SiGeC$_{3}$ (Cm) was studied in vdW-DF3-opt2 (remark: doubtful: it includes the strain energy of another functional's geometry), where its excess enthalpy over a mechanical mixture of C2/m Si$_{2}$C$_{3}$ and C2/m Ge$_{2}$C$_{3}$ equals 4.724 meV/atom.